Relaxed structures from a DFT study of a free-standing (001) film of 6 cation layers cut from polar orthorhombic (Pca21) Hf0.5Zr0.5O2; polar axis c, Hf and Zr in alternate planes, 1×2 cell, with 2 × (OH⁻ added on the positive face and H⁺ added on the negative face), doped with 1 La for Hf and 1 F for O per 53 Å² cell

They can include metastable forms, forms that only their symmetry keeps from distorting, and reference structures, such as a clean host or a free molecule. Many lattices were held, and may come from another functional. Learned potentials proposed many of the starting structures, and made any amorphous part.

A film (1 F, 4 H, 11 Hf, 1 La, 49 O and 12 Zr atoms), relaxed in r2SCAN+rVV10:
78
Lattice="5.0381 0 0 -0.0032 10.4978 0 0 0 30.7" pbc="T T F"
H 1.423 1.903 6.979
O 2.051 1.262 7.345
O 2.619 4.19 7.398
H 3.387 4.8 7.352
O 4.62 5.999 8.021
O 0.548 8.62 8.109
O 0.222 3.213 8.249
O 4.319 0.59 8.618
Zr 3.476 2.447 8.635
Hf 1.122 4.917 8.71
Hf 1.109 10.442 8.746
Zr 3.992 7.718 8.814
O 2.295 6.497 9.684
O 2.699 9.193 9.707
O 2.618 3.872 9.943
O 2.114 1.31 9.957
O 0.32 4.639 10.622
O 4.618 7.216 10.628
O 0.376 9.825 10.673
O 4.445 2.091 10.763
Hf 3.637 0.236 11.076
Zr 1.43 8.065 11.092
Zr 1.234 2.783 11.244
Hf 3.556 5.373 11.161
O 2.272 6.605 12.344
O 2.747 9.238 12.316
O 2.245 1.327 12.438
O 2.662 4.011 12.451
O 4.605 0.63 13.046
O 4.595 5.876 13.036
O 0.433 8.482 13.058
O 0.371 3.272 13.154
Zr 3.703 7.693 13.641
Hf 1.313 10.295 13.643
Zr 3.641 2.41 13.675
Hf 1.29 5.073 13.71
O 2.287 6.47 14.906
O 2.703 9.113 14.883
O 2.253 1.206 14.958
O 2.691 3.86 14.966
O 0.327 9.803 15.502
O 4.595 1.939 15.561
O 0.344 4.584 15.571
O 4.607 7.174 15.563
Zr 1.326 8.035 16.145
Hf 3.658 0.159 16.179
Zr 1.293 2.777 16.205
Hf 3.632 5.392 16.199
O 2.29 6.61 17.438
O 2.691 9.257 17.413
O 2.263 1.364 17.515
O 2.682 4.006 17.492
O 4.634 0.651 18.015
O 0.373 8.548 18.027
O 0.318 3.299 18.065
O 4.641 5.906 18.093
Zr 3.696 7.696 18.637
Hf 1.327 5.03 18.74
Hf 1.308 10.332 18.709
Zr 3.637 2.432 18.761
O 2.724 9.079 19.876
O 2.283 6.517 19.957
O 2.246 1.122 20.138
O 2.732 3.903 20.074
O 4.599 1.822 20.465
O 0.352 4.587 20.55
O 0.308 9.693 20.514
O 4.66 7.182 20.746
Zr 3.678 5.438 21.135
Hf 3.661 0.025 21.19
Zr 1.497 8.089 21.202
La 1.08 2.721 21.655
O 2.475 9.387 22.393
O 2.239 6.459 22.515
F 3.92 4.133 22.72
O 4.443 1.02 22.864
H 2.476 6.68 23.419
H 4.357 0.595 23.721

A film (1 F, 4 H, 11 Hf, 1 La, 49 O and 12 Zr atoms), relaxed in r2SCAN+rVV10:
78
Lattice="5.0381 0 0 -0.0032 10.4978 0 0 0 30.5" pbc="T T F"
H 1.461 1.917 7.012
O 2.09 1.276 7.377
O 2.658 4.203 7.429
H 3.426 4.813 7.383
O 4.659 6.014 8.054
O 0.588 8.633 8.145
O 0.261 3.227 8.28
O 4.358 0.605 8.647
Zr 3.515 2.461 8.666
Hf 1.161 4.931 8.742
Zr 4.031 7.732 8.849
Hf 1.148 10.456 8.778
O 2.334 6.51 9.716
O 2.738 9.207 9.742
O 2.153 1.324 9.989
O 2.657 3.885 9.975
O 0.36 4.652 10.654
O 4.657 7.23 10.663
O 0.414 9.84 10.705
O 4.485 2.104 10.795
Hf 3.675 0.251 11.11
Zr 1.468 8.08 11.126
Hf 3.595 5.386 11.194
Zr 1.274 2.796 11.277
O 2.31 6.618 12.374
O 2.785 9.254 12.351
O 2.285 1.341 12.471
O 2.702 4.024 12.484
O 4.645 0.643 13.081
O 4.634 5.889 13.069
O 0.473 8.499 13.096
O 0.411 3.287 13.188
Zr 3.684 2.423 13.71
Hf 1.33 5.087 13.744
Zr 3.74 7.708 13.672
Hf 1.352 10.311 13.68
O 2.326 6.488 14.934
O 2.743 9.13 14.92
O 2.297 1.221 14.987
O 2.735 3.874 14.998
O 4.642 1.95 15.599
O 0.393 4.598 15.612
O 4.648 7.192 15.587
O 0.37 9.824 15.554
Hf 3.689 0.179 16.218
Zr 1.345 2.787 16.244
Hf 3.676 5.406 16.228
Zr 1.362 8.05 16.178
O 2.726 9.27 17.448
O 2.31 1.374 17.537
O 2.744 4.01 17.533
O 2.327 6.624 17.456
O 4.658 0.667 18.084
O 0.375 3.295 18.112
O 4.683 5.933 18.095
O 0.408 8.562 18.09
Hf 1.367 5.054 18.746
Zr 3.721 7.709 18.672
Hf 1.333 10.35 18.738
Zr 3.701 2.438 18.837
O 2.73 9.117 19.909
O 2.322 6.536 19.968
O 2.269 1.161 20.087
O 2.781 3.93 20.118
O 0.391 4.627 20.513
O 4.607 1.842 20.644
O 4.67 7.217 20.734
O 0.343 9.764 20.671
Hf 3.582 0.044 21.221
Zr 3.75 5.466 21.162
Zr 1.515 8.075 21.232
La 1.264 2.801 21.658
O 2.586 9.224 22.447
O 2.193 6.365 22.504
O 3.033 1.321 22.831
F 4.13 4.267 22.78
H 2.396 6.548 23.425
H 2.703 0.695 23.488

A film (1 F, 4 H, 11 Hf, 1 La, 49 O and 12 Zr atoms), relaxed in r2SCAN+rVV10:
78
Lattice="5.0381 0 0 -0.0032 10.4978 0 0 0 30.6" pbc="T T F"
H 1.477 1.891 6.989
O 2.099 1.255 7.372
O 2.661 4.189 7.428
H 3.429 4.799 7.381
O 4.663 5.998 8.051
O 0.585 8.623 8.136
O 0.265 3.212 8.285
O 4.362 0.593 8.658
Zr 3.517 2.449 8.666
Hf 1.165 4.917 8.742
Zr 4.033 7.717 8.844
Hf 1.151 10.442 8.776
O 2.336 6.497 9.716
O 2.74 9.193 9.736
O 2.155 1.312 9.984
O 2.662 3.873 9.974
O 0.365 4.639 10.653
O 4.66 7.217 10.658
O 0.42 9.826 10.703
O 4.487 2.094 10.803
Hf 3.679 0.237 11.104
Zr 1.472 8.066 11.125
Hf 3.601 5.373 11.193
Zr 1.279 2.783 11.277
O 2.79 9.24 12.345
O 2.316 6.605 12.378
O 2.289 1.324 12.461
O 2.709 4.011 12.483
O 4.648 0.627 13.083
O 4.642 5.873 13.063
O 0.475 8.485 13.085
O 0.423 3.272 13.192
Zr 3.687 2.41 13.702
Hf 1.339 5.077 13.744
Zr 3.749 7.692 13.67
Hf 1.357 10.294 13.673
O 2.745 9.109 14.913
O 2.302 1.208 14.966
O 2.746 3.865 15.001
O 2.331 6.474 14.95
O 4.642 1.936 15.596
O 0.394 4.585 15.6
O 4.662 7.178 15.569
O 0.382 9.806 15.558
Hf 3.686 0.151 16.2
Zr 1.341 2.782 16.221
Hf 3.696 5.41 16.234
Zr 1.374 8.028 16.194
O 2.718 9.257 17.439
O 2.307 1.363 17.489
O 2.758 4.015 17.545
O 2.352 6.613 17.498
O 4.643 0.663 18.062
O 0.405 3.275 18.11
O 4.729 5.916 18.074
O 0.389 8.548 18.094
Hf 1.322 10.324 18.674
Zr 3.694 2.455 18.753
Hf 1.398 5.071 18.793
Zr 3.733 7.646 18.758
O 2.707 9.156 19.9
O 2.238 1.181 20.003
O 2.719 3.78 20.145
O 2.277 6.531 20.071
O 0.382 4.488 20.494
O 4.63 1.832 20.597
O 4.658 7.249 20.667
O 0.296 9.802 20.674
Hf 3.513 0.055 21.208
Zr 1.236 2.72 21.176
Zr 1.43 8.115 21.213
La 3.831 5.419 21.675
O 2.622 9.277 22.443
O 2.611 1.647 22.496
O 1.53 6.579 22.726
F 0.434 3.49 22.9
H 2.376 1.439 23.403
H 1.645 6.941 23.611

A film (1 F, 4 H, 11 Hf, 1 La, 49 O and 12 Zr atoms), relaxed in r2SCAN+rVV10:
78
Lattice="5.0381 0 0 -0.0032 10.4978 0 0 0 30.8" pbc="T T F"
H 1.519 1.94 7
O 2.13 1.313 7.413
H 3.444 4.863 7.41
O 2.678 4.252 7.459
O 4.685 6.068 8.095
O 0.582 8.71 8.139
O 0.288 3.278 8.36
Zr 3.529 2.523 8.715
Hf 1.174 0.006 8.82
O 4.38 0.671 8.751
Hf 1.191 4.993 8.784
Zr 4.06 7.787 8.893
O 2.361 6.57 9.758
O 2.751 9.255 9.779
O 2.167 1.389 10.021
O 2.693 3.955 10.007
O 0.397 4.72 10.698
O 4.693 7.287 10.704
O 0.439 9.876 10.738
O 4.484 2.172 10.9
Hf 3.702 0.292 11.134
Hf 3.633 5.448 11.239
Zr 1.499 8.13 11.195
Zr 1.297 2.866 11.31
O 2.362 6.673 12.419
O 2.814 9.307 12.405
O 2.285 1.374 12.49
O 2.741 4.08 12.503
O 4.67 0.652 13.101
O 4.672 5.947 13.149
O 0.449 3.356 13.216
O 0.507 8.563 13.162
Zr 3.725 2.45 13.658
Hf 1.384 10.365 13.723
Hf 1.39 5.158 13.792
Zr 3.764 7.767 13.762
O 2.352 1.256 15.012
O 2.778 3.759 14.984
O 2.267 6.672 14.968
O 2.794 9.239 15.011
O 4.718 1.946 15.527
O 0.671 4.677 15.664
O 4.682 7.379 15.654
O 0.439 9.949 15.694
Zr 1.342 2.81 16.178
Hf 3.708 0.263 16.255
Zr 1.371 8.122 16.251
La 3.689 5.357 16.472
O 2.275 1.476 17.561
O 2.749 9.404 17.569
F 4.803 3.372 17.652
O 2.223 6.839 17.805
O 2.303 3.992 18.15
O 0.309 8.784 18.175
O 4.602 0.907 18.292
O 4.749 6.195 18.487
Hf 1.315 10.492 18.666
Zr 3.669 7.91 18.85
Zr 3.536 2.537 19.141
Hf 1.33 5.4 19.291
O 2.099 1.253 20.149
O 4.937 3.941 20.083
O 2.371 9.203 20.092
O 2.725 6.624 20.332
O 2.415 3.942 20.789
O 4.5 1.558 20.989
O 0.34 6.317 21.113
O 4.858 9.148 21.098
Hf 3.297 10.465 21.441
Zr 1.479 7.967 21.544
Zr 0.931 2.742 21.604
Hf 3.86 5.159 21.609
O 2.392 9.247 22.744
O 2.223 1.458 22.754
O 4.904 3.921 22.768
O 2.683 6.365 22.862
H 2 1.048 23.595
H 2.801 6.529 23.8

A film (1 F, 4 H, 11 Hf, 1 La, 49 O and 12 Zr atoms), relaxed in r2SCAN+rVV10:
78
Lattice="5.0381 0 0 -0.0032 10.4978 0 0 0 30.6" pbc="T T F"
H 1.498 1.901 6.999
O 2.125 1.259 7.365
O 2.695 4.188 7.445
H 3.463 4.799 7.402
O 4.69 5.991 8.059
O 0.617 8.605 8.117
O 0.295 3.211 8.277
O 4.392 0.581 8.627
Zr 3.55 2.439 8.666
Hf 1.191 4.911 8.748
Hf 1.183 10.427 8.753
Zr 4.072 7.712 8.855
O 2.366 6.484 9.735
O 2.766 9.177 9.725
O 2.18 1.293 9.977
O 2.687 3.861 9.995
O 0.387 4.633 10.656
O 4.686 7.195 10.674
O 0.436 9.789 10.661
O 4.521 2.083 10.755
Hf 3.715 0.227 11.082
Zr 1.498 8.053 11.122
Hf 3.625 5.357 11.209
Zr 1.303 2.772 11.275
O 2.816 9.231 12.338
O 2.338 6.594 12.401
O 2.337 1.317 12.456
O 2.743 4.008 12.527
O 4.709 0.621 12.996
O 0.433 3.302 13.136
O 4.668 5.876 13.101
O 0.49 8.479 13.069
Zr 3.727 2.374 13.691
Zr 3.764 7.698 13.658
Hf 1.407 10.294 13.675
Hf 1.343 5.058 13.754
O 2.779 9.025 14.904
O 2.306 1.293 14.996
O 2.317 6.443 14.995
O 2.773 3.858 15.122
O 4.826 1.917 15.361
O 0.522 9.728 15.458
O 0.364 4.557 15.617
O 4.603 7.142 15.685
Zr 1.368 8.029 16.144
Zr 1.34 2.758 16.207
Hf 3.666 5.381 16.272
La 3.798 0.145 16.471
F 4.651 2.852 17.628
O 2.205 6.563 17.582
O 2.483 9.103 17.622
O 1.986 1.351 17.855
O 2.297 3.971 17.885
O 4.637 5.854 18.097
O 0.111 8.862 18.05
Zr 3.635 7.673 18.634
Hf 1.26 5.296 19.111
Hf 1.265 10.274 19.068
Zr 3.292 2.568 19.196
O 4.506 0.811 19.319
O 4.889 3.804 20.045
O 2.762 9.055 20.013
O 2.659 6.523 20.12
O 2.21 1.236 20.525
O 2.367 3.971 20.545
O 0.207 6.517 20.661
O 0.379 9.348 20.868
Hf 3.779 10.482 21.32
Hf 3.905 5.174 21.367
Zr 1.765 7.951 21.458
Zr 1.036 2.834 21.901
O 4.718 1.429 22.246
O 2.794 9.242 22.542
O 2.633 6.306 22.648
O 5.034 4.329 22.692
O 2.456 2.721 23.205
H 3.359 2.379 23.259
H 2.614 6.183 23.601

A film (1 F, 4 H, 11 Hf, 1 La, 49 O and 12 Zr atoms), relaxed in r2SCAN+rVV10:
78
Lattice="5.0381 0 0 -0.0032 10.4978 0 0 0 30.5" pbc="T T F"
H 1.533 2.105 7.015
O 2.17 1.426 7.299
H 3.594 4.84 7.345
O 2.82 4.24 7.429
F 1.29 8.805 7.656
O 4.942 6.061 7.842
O 4.396 0.447 8.233
O 0.38 3.187 8.199
La 3.953 7.965 8.484
Zr 3.648 2.441 8.588
Zr 1.222 0.107 8.708
Hf 1.257 4.939 8.691
O 2.327 6.498 9.702
O 2.28 1.326 9.947
O 2.604 9.28 9.87
O 2.761 3.844 9.952
O 0.231 9.674 10.391
O 4.668 1.905 10.548
O 0.382 4.582 10.58
O 4.683 7.162 10.598
Hf 3.658 0.183 11.134
Hf 3.649 5.432 11.125
Zr 1.398 8.031 11.121
Zr 1.337 2.807 11.21
O 2.314 1.345 12.446
O 2.318 6.597 12.368
O 2.743 9.249 12.41
O 2.748 4.016 12.462
O 4.695 0.642 12.992
O 4.669 5.895 13.035
O 0.426 8.536 13.046
O 0.418 3.276 13.098
Zr 3.723 7.686 13.649
Zr 3.709 2.422 13.685
Hf 1.354 5.069 13.695
Hf 1.363 10.303 13.697
O 2.33 6.463 14.93
O 2.344 1.192 14.961
O 2.764 3.852 15.007
O 2.742 9.1 14.954
O 4.693 1.889 15.519
O 0.397 4.572 15.544
O 4.666 7.173 15.531
O 0.379 9.812 15.579
Hf 3.687 0.169 16.235
Zr 1.355 2.756 16.192
Hf 3.706 5.404 16.199
Zr 1.356 8.021 16.189
O 2.336 1.384 17.499
O 2.35 6.621 17.463
O 2.728 9.259 17.483
O 2.781 4.031 17.625
O 0.372 3.249 17.936
O 4.743 5.983 17.978
O 4.651 0.722 18.125
O 0.37 8.558 18.097
Hf 1.322 5.033 18.711
Zr 3.707 7.66 18.711
Hf 1.324 10.346 18.702
Zr 3.731 2.503 18.881
O 2.652 9.072 19.948
O 2.253 1.142 19.998
O 4.944 4.274 20.045
O 2.296 6.451 19.992
O 2.433 3.871 20.366
O 4.707 6.99 20.745
O 0.188 9.663 20.703
O 4.577 1.784 20.765
Hf 3.42 0.043 21.243
Zr 1.445 8.037 21.25
Hf 3.722 5.323 21.28
Zr 0.911 2.981 21.481
O 2.255 1.634 22.546
O 2.271 6.333 22.531
O 2.489 9.26 22.474
O 4.826 4.201 22.571
H 2.121 1.332 23.449
H 2.33 6.43 23.485

A film (1 F, 4 H, 11 Hf, 1 La, 49 O and 12 Zr atoms), relaxed in r2SCAN+rVV10:
78
Lattice="5.0381 0 0 -0.0032 10.4978 0 0 0 30.4" pbc="T T F"
H 1.503 2.132 6.998
H 3.585 4.71 7.117
O 2.142 1.438 7.237
O 2.779 4.209 7.302
F 5.007 6.017 7.616
O 1.203 8.722 7.781
O 0.324 3.267 8.069
O 4.355 0.401 8.193
La 3.925 8.126 8.33
Zr 3.656 2.362 8.516
Zr 1.235 0 8.592
Hf 1.344 4.899 8.663
O 2.382 6.468 9.584
O 2.753 3.841 9.834
O 2.296 1.307 9.886
O 2.707 9.273 9.86
O 4.755 7.131 10.353
O 0.305 9.744 10.42
O 4.669 1.944 10.469
O 0.398 4.569 10.478
Hf 3.683 5.461 11.029
Zr 1.405 8.053 10.998
Hf 3.683 0.203 11.085
Zr 1.356 2.773 11.136
O 2.35 6.626 12.255
O 2.335 1.363 12.391
O 2.766 4.035 12.357
O 2.761 9.267 12.359
O 4.715 0.676 12.941
O 4.703 5.933 12.896
O 0.435 3.295 13.015
O 0.432 8.541 12.951
Zr 3.727 2.448 13.615
Hf 1.372 5.089 13.589
Zr 3.728 7.714 13.568
Hf 1.375 10.307 13.619
O 2.343 6.475 14.835
O 2.349 1.207 14.889
O 2.772 3.874 14.916
O 2.748 9.112 14.888
O 0.401 4.589 15.438
O 4.679 7.184 15.441
O 4.696 1.913 15.455
O 0.381 9.822 15.497
Zr 1.365 2.776 16.107
Hf 3.718 5.42 16.112
Zr 1.361 8.035 16.11
Hf 3.694 0.187 16.159
O 2.341 1.404 17.424
O 2.361 6.637 17.376
O 2.735 9.277 17.408
O 2.788 4.049 17.537
O 0.378 3.273 17.848
O 4.754 6.001 17.89
O 4.658 0.739 18.049
O 0.378 8.575 18.017
Hf 1.331 5.051 18.627
Zr 3.715 7.678 18.629
Hf 1.332 10.364 18.625
Zr 3.739 2.52 18.797
O 2.26 1.16 19.922
O 2.306 6.469 19.909
O 2.662 9.09 19.87
O 4.955 4.291 19.961
O 2.443 3.888 20.28
O 0.198 9.681 20.625
O 4.586 1.802 20.683
O 4.717 7.007 20.663
Hf 3.43 0.061 21.165
Hf 3.733 5.34 21.197
Zr 1.455 8.055 21.17
Zr 0.922 2.997 21.397
O 2.281 6.349 22.448
O 2.5 9.277 22.395
O 2.265 1.655 22.467
O 4.837 4.217 22.487
H 2.142 1.367 23.376
H 2.342 6.447 23.402

A film (1 F, 4 H, 11 Hf, 1 La, 49 O and 12 Zr atoms), relaxed in r2SCAN+rVV10:
78
Lattice="5.0381 0 0 -0.0032 10.4978 0 0 0 30.3" pbc="T T F"
H 1.441 2.18 7.008
H 4.249 5.332 7.093
O 2.118 1.491 7.162
F 2.702 4.337 7.208
O 4.879 5.976 7.462
O 1.216 8.722 7.658
O 0.284 3.268 7.932
O 4.346 0.393 8.079
La 3.901 8.107 8.188
Zr 3.663 2.331 8.435
Zr 1.227 10.48 8.488
Hf 1.254 4.94 8.558
O 2.333 6.471 9.485
O 2.728 3.837 9.678
O 2.285 1.287 9.792
O 2.69 9.259 9.755
O 4.726 7.124 10.248
O 0.29 9.738 10.305
O 4.658 1.926 10.355
O 0.365 4.553 10.364
Hf 3.647 5.458 10.901
Zr 1.381 8.042 10.886
Hf 3.665 0.179 10.984
Zr 1.352 2.766 11.015
O 2.325 6.611 12.145
O 2.744 4.022 12.226
O 2.317 1.354 12.283
O 2.738 9.252 12.254
O 4.694 0.66 12.835
O 4.678 5.917 12.781
O 0.408 8.531 12.841
O 0.416 3.282 12.892
Zr 3.711 2.436 13.502
Hf 1.349 5.076 13.472
Zr 3.708 7.696 13.456
Hf 1.356 10.294 13.513
O 2.322 6.46 14.723
O 2.332 1.194 14.78
O 2.752 3.861 14.797
O 2.73 9.098 14.779
O 4.68 1.9 15.342
O 0.38 4.573 15.32
O 4.661 7.169 15.328
O 0.364 9.809 15.389
Hf 3.676 0.174 16.049
Zr 1.349 2.763 15.994
Hf 3.7 5.406 15.998
Zr 1.343 8.021 16
O 2.326 1.392 17.313
O 2.346 6.624 17.265
O 2.719 9.264 17.299
O 2.771 4.036 17.423
O 0.361 3.261 17.735
O 4.739 5.988 17.777
O 4.643 0.727 17.939
O 0.363 8.562 17.908
Hf 1.315 5.039 18.515
Zr 3.699 7.664 18.518
Hf 1.317 10.351 18.515
Zr 3.724 2.508 18.686
O 2.246 1.147 19.811
O 2.292 6.457 19.798
O 2.647 9.077 19.76
O 4.941 4.279 19.85
O 2.429 3.875 20.169
O 0.183 9.668 20.516
O 4.571 1.79 20.573
O 4.702 6.995 20.552
Hf 3.415 0.049 21.054
Hf 3.719 5.328 21.086
Zr 1.441 8.043 21.061
Zr 0.908 2.984 21.287
O 2.268 6.337 22.337
O 2.483 9.266 22.285
O 2.25 1.64 22.358
O 4.824 4.207 22.376
H 2.111 1.336 23.26
H 2.319 6.424 23.292
